formula, system, method, remark, "E_rem, lowest value among the sites found, any ligands sourced from the surface [eV]"
"Si(111) bearing one Cl per top Si atom, following adsorption of 1.7 Cl per nm²", "removal of one surface atom as SiCl4(g), surface unit cell of 1.15 nm²", HSE06//r2SCAN+rVV10, "not checked against measurements; a rebuilt layer, which a real surface needn't reach; an upper bound", 0.84